beta-AlGaO$_{3}$ by DFT-PBE (remark: doubtful: it includes the strain energy of another functional's geometry) → formation enthalpy -2.35 eV atom⁻¹
IIn (space group #63) by DFT (LDA) (remark: doubtful: it includes the strain energy of another functional's geometry) → formation enthalpy -0.64 eV atom⁻¹; vs lab value: formation enthalpy = -116.3 kJ/mol, or -0.6027 eV/atom (298 K)
Ba$_{2}$Hf$_{4}$O$_{12}$PbSn (space group #25) by AM05 → formation enthalpy -3.10 eV atom⁻¹
NiTe$_{4}$V (space group #11) by DFT-PBE (remark: doubtful: it includes the strain energy of another functional's geometry) → formation enthalpy -0.26 eV atom⁻¹
Al$_{3}$Ga$_{3}$La$_{2}$Pt$_{4}$ (space group #191) by revTPSS (remark: doubtful: it includes the strain energy of another functional's geometry) → formation enthalpy -0.92 eV atom⁻¹
GeO$_{6}$Si$_{2}$ (space group #21) by DFT-PBEsol (remark: doubtful: it includes the strain energy of another functional's geometry) → formation enthalpy -2.35 eV atom⁻¹
HfNTi (space group #65) by revPBE (remark: doubtful: it includes the strain energy of another functional's geometry) → formation enthalpy -1.27 eV atom⁻¹
Si7C (space group P-43m) by DFT-PBE → formation enthalpy 0.18 eV atom⁻¹
TaGe2 (space group P6222) by DFT-PBE → formation enthalpy -0.22 eV atom⁻¹
Hg$_{2}$K (space group #74) by SevenNet-0 (machine-learned potential) → formation enthalpy -0.30 eV atom⁻¹; vs lab value: formation enthalpy = -18.5 kcal/mol (orthorhombic, 298 K)
CsKAgBiI4Br2 (space group I-4m2) by r2SCAN+D3(BJ) (remark: doubtful: it includes the strain energy of another functional's geometry) → formation enthalpy -1.24 eV atom⁻¹
AsS$_{3}$Sb (space group #12) by rVV10 → formation enthalpy -0.28 eV atom⁻¹
TiWO5 (space group Pmn21) by DFT-PBE → formation enthalpy -2.46 eV atom⁻¹
B$_{2}$CoNi (space group #38) by DFT-PBE (remark: doubtful: it includes the strain energy of another functional's geometry) → formation enthalpy -0.30 eV atom⁻¹
MoN$_{4}$W$_{3}$ (space group #31) by DFT-r2SCAN → formation enthalpy -0.23 eV atom⁻¹
Al$_{4}$In$_{4}$N$_{12}$Sc$_{3}$Y (space group #156) by DFT-PBEsol → formation enthalpy -0.93 eV atom⁻¹
IrSi$_{2}$Ta (space group #31) by MACE-MPA-0 (machine-learned potential) → formation enthalpy -0.37 eV atom⁻¹
chalcopyrite AgInSe$_{2}$ by DFT-r2SCAN (remark: doubtful: it includes the strain energy of another functional's geometry) → formation enthalpy -0.53 eV atom⁻¹; vs lab value: formation enthalpy = -241.8 kJ/mol, or -0.6265 eV/atom
CaMgO$_{4}$ (space group #14) by DFT-r2SCAN (remark: doubtful: it includes the strain energy of another functional's geometry) → formation enthalpy -2.01 eV atom⁻¹
CdS$_{2}$Zn (space group #156) by PBEsol+D3(BJ) → formation enthalpy -0.70 eV atom⁻¹
Sb$_{3}$ScSe$_{2}$Te$_{4}$ (space group #6) by PBE+D3(BJ) → formation enthalpy -0.49 eV atom⁻¹
TiWNi4 (space group C2/m) by WC (remark: doubtful: it includes the strain energy of another functional's geometry) → formation enthalpy -0.28 eV atom⁻¹
Y2Sc3N5 (space group C2/m) by DFT-PBEsol → formation enthalpy -1.96 eV atom⁻¹
MnFePt6 (space group Fm-3m) by PET-OMat-S (machine-learned potential) (remark: not the ground state) → formation enthalpy -0.29 eV atom⁻¹